r2SCAN+rVV10 gives a 3-atom Au cluster on Ru(0001), with a full layer of H in fcc hollows (remark: this method missed its lab check; reactions weren't searched for, so a lower one may exist) a ΔE (surface-bond-breaking vs lowest-energy intact configuration) of 0.07 eV.